First-principles data

We ran DFT-PBE on Cu–0.088% Zr with a grain size of 150 nm and Σ5(310) grain boundaries and found that its segregation energy is -1.80 eV. We ran DFT-PBE on Cu with 0.1% Zr, 130 nm grains and Σ5(310) boundaries and found that its segregation energy is -1.80 eV. When Al–0.23% Ca with a grain size of 45 nm and Σ5(310) grain boundaries is calculated with DFT-PBE, the segregation energy is -1.51 eV. We ran DFT-PBE on Al–0.15% Ca with a grain size of 120 nm and Σ5(310) grain boundaries and found that its segregation energy is -1.51 eV. We ran DFT-PBE on Ag with 1% Zr, 200 nm grains and Σ5(310) boundaries and found that its segregation energy is -0.696 eV. When Al–1% Y with a grain size of 200 nm and Σ5(310) grain boundaries is calculated with DFT-PBE, the segregation energy is -1.41 eV. When Ag–0.08% Sn with a grain size of 40 nm and Σ5(310) grain boundaries is calculated with DFT-PBE, the segregation energy is -0.257 eV. We ran DFT-PBE on Ag–0.8% Sc with a grain size of 25 nm and Σ5(310) grain boundaries and found that its segregation energy is -0.603 eV.